transition-state theory on HSE06-D3(BJ)//r2SCAN+rVV10 predicts that the reaction N-H* + Ta(NtBu)(NMe2)3 → N-Ta(NtBu)(NMe2)2* + HNMe2 (Ta(NtBu)(NMe2)3 = (tert-butylimido)tris(dimethylamido)tantalum) on amorphous Si3N4 with 4.3 NH2 and 4.3 NH per nm² (1.16 nm² cell, gas at 10 Pa) (remark: r2SCAN+rVV10 missed its lab check on sticking probabilities; crowded by its periodic images; its edge-sharing tetrahedra may be unusually reactive; one patch of a glass that a learned potential made; the slab has a lower form) has an Arrhenius activation energy of the surface reaction starting from the adsorbed state at 250 °C of 0.47 eV, a log10 k_fwd (k_fwd in s⁻¹, adsorbed reactant) at 250 °C of 6.6, a log k_b (base 10, backward reaction, s⁻¹) at 250 °C of 6.3 and a base-10 logarithm of the reactive sticking coefficient, 250 °C of -1.3.

transition-state theory on ωB97M-V//r2SCAN+rVV10 predicts that the reaction O-H* + HfCp2Cl2 → O-Hf(C5H5)2Cl* + HCl (HfCp2Cl2 = dichlorobis(cyclopentadienyl)hafnium) at a full inhibitor layer of bis(dimethylamino)dimethylsilane (bound by SiMe2(NMe2)2 + H* → SiC4H12N* + C2H7N; 2.1 per nm²), less one molecule per cell, on OH-terminated amorphous SiO₂ (4.1 OH nm⁻²) (supercell area 1.45 nm², p_gas = 10 Pa) (remark: not checked against measurements; one patch of a glass that a learned potential made; the reference layer relaxed to a lower form; the slab has a lower form; with estimated vibrations) has an Arrhenius activation energy of the surface reaction starting from the adsorbed state at 250 °C of 1.11 eV, a log10 k_fwd (k_fwd in s⁻¹, adsorbed reactant) at 250 °C of 1.0, a log k_b (base 10, backward reaction, s⁻¹) at 250 °C of 7.3 and a base-10 logarithm of the reactive sticking coefficient, 250 °C of -8.3.

transition-state theory on r2SCAN+rVV10 predicts that the reaction O-H* + SiMe2(nBu)(NMe2) → O-SiMe2(nBu)* + HNMe2 (SiMe2(nBu)(NMe2) = butyl(dimethylamino)dimethylsilane) on OH-terminated amorphous Al₂O₃ (7.2 OH nm⁻²) (supercell area 2.22 nm², p_gas = 10 Pa) (remark: this method missed its lab check on sticking probabilities; a lower path may exist; one patch of a glass that a learned potential made; the slab has a lower form) has an Arrhenius activation energy of the surface reaction starting from the adsorbed state at 250 °C of 0.99 eV, a base-10 logarithm of the Arrhenius A factor for reaction from the adsorbed precursor state in s⁻¹ at 250 °C of 12.2, a log10 k_fwd (k_fwd in s⁻¹, adsorbed reactant) at 250 °C of 2.6, a log k_b (base 10, backward reaction, s⁻¹) at 250 °C of -2.2 and a base-10 logarithm of the reactive sticking coefficient, 250 °C of -6.3.

transition-state theory on rev-vdW-DF2//r2SCAN+rVV10 predicts that the reaction [C4H10O3P]H* + HfCp(NMe2)3 → [C4H10O3P]Hf(C5H5)(NMe2)2* + HNMe2 (HfCp(NMe2)3 = (cyclopentadienyl)tris(dimethylamido)hafnium) at a full inhibitor layer of butylphosphonic acid (bound by BuPO3H2 → PC4H10O3* + ½ H2; 5.7 per nm²) on clean Ru(0001) (supercell area 1.57 nm², p_gas = 10 Pa) (remark: not checked against measurements; from a constrained structure, not a true saddle; its electronic state is in doubt; the reference layer relaxed to a lower form; with estimated vibrations) has an Arrhenius activation energy of the surface reaction starting from the adsorbed state at 250 °C of 6.41 eV, a log10 k_fwd (k_fwd in s⁻¹, adsorbed reactant) at 250 °C of -53.4 and a base-10 logarithm of the reactive sticking coefficient, 250 °C of -67.1.